Computed values

| crystal | symmetry | method | result |
|---|---|---|---|
| monoclinic CePuBr$_5$ | P2$_1$/m, #11 | r2SCAN+rVV10 | mean atoms-in-molecules (AIM) basin volume for Ce 21.7 Å^3; mean atoms-in-molecules (AIM) basin volume for Pu 22.9 Å^3; mean atoms-in-molecules (AIM) basin volume for Br 34.6 Å^3 |
| monoclinic ZrTi$_2$Ni$_2$Pd$_2$As$_4$ | Pm, #6 | r2SCAN | mean atoms-in-molecules (AIM) basin volume for Zr 13.3 Å^3; mean atoms-in-molecules (AIM) basin volume for Ti 10.6 Å^3; mean atoms-in-molecules (AIM) basin volume for Ni 12.4 Å^3; mean atoms-in-molecules (AIM) basin volume for Pd 18.2 Å^3; mean atoms-in-molecules (AIM) basin volume for As 20.4 Å^3 |
| monoclinic La$_2$Rh$_2$Si | C2/c, #15 | r2SCAN | mean atoms-in-molecules (AIM) basin volume for La 22.0 Å^3; mean atoms-in-molecules (AIM) basin volume for Rh 22.1 Å^3; mean atoms-in-molecules (AIM) basin volume for Si 19.4 Å^3 |
| orthorhombic AgTaS$_3$ | Cmcm, #63 | r2SCAN | mean atoms-in-molecules (AIM) basin volume for Ag 20.4 Å^3; mean atoms-in-molecules (AIM) basin volume for Ta 11.7 Å^3; mean atoms-in-molecules (AIM) basin volume for S 20.3 Å^3 |
| orthorhombic CaRhBi$_2$ | Cmcm, #63 | r2SCAN+rVV10 | mean atoms-in-molecules (AIM) basin volume for Ca 14.9 Å^3; mean atoms-in-molecules (AIM) basin volume for Rh 22.8 Å^3; mean atoms-in-molecules (AIM) basin volume for Bi 30.5 Å^3 |
| orthorhombic EuHg$_5$ | Cmmm, #65 | r2SCAN | mean atoms-in-molecules (AIM) basin volume for Eu 20.4 Å^3; mean atoms-in-molecules (AIM) basin volume for Hg 27.0 Å^3 |
| tetragonal K$_2$Yb$_2$BiP | P4mm, #99 | r2SCAN+rVV10 | mean atoms-in-molecules (AIM) basin volume for K 26.2 Å^3; mean atoms-in-molecules (AIM) basin volume for Yb 20.7 Å^3; mean atoms-in-molecules (AIM) basin volume for Bi 62.5 Å^3; mean atoms-in-molecules (AIM) basin volume for P 50.5 Å^3 |
| monoclinic Ba$_6$PdP | C2/m, #12 | r2SCAN+rVV10 | mean atoms-in-molecules (AIM) basin volume for Ba 54.3 Å^3; mean atoms-in-molecules (AIM) basin volume for Pd 47.8 Å^3; mean atoms-in-molecules (AIM) basin volume for P 43.7 Å^3 |
| rhombohedral Ni$_3$TeO$_6$ (trinickel tellurate) | R$\bar{3}$, #148 | r2SCAN+U | mean atoms-in-molecules (AIM) basin volume for Ni 9.5 Å^3; mean atoms-in-molecules (AIM) basin volume for Te 8.4 Å^3; mean atoms-in-molecules (AIM) basin volume for O 12.0 Å^3 |
| BiSe2 | C2/m | r2SCAN+rVV10 | mean atoms-in-molecules (AIM) basin volume for Bi 26.3 Å^3; mean atoms-in-molecules (AIM) basin volume for Se 32.1 Å^3 |
| CaMg8Rh4 | I4/mmm | r2SCAN | mean atoms-in-molecules (AIM) basin volume for Ca 14.8 Å^3; mean atoms-in-molecules (AIM) basin volume for Mg 8.0 Å^3; mean atoms-in-molecules (AIM) basin volume for Rh 40.3 Å^3 |
| triclinic Sc$_4$Zr$_3$O$_{12}$ (scandium zirconate) | P$\bar{1}$, #2 | r2SCAN | mean atoms-in-molecules (AIM) basin volume for Sc 8.5 Å^3; mean atoms-in-molecules (AIM) basin volume for Zr 10.1 Å^3; mean atoms-in-molecules (AIM) basin volume for O 13.2 Å^3 |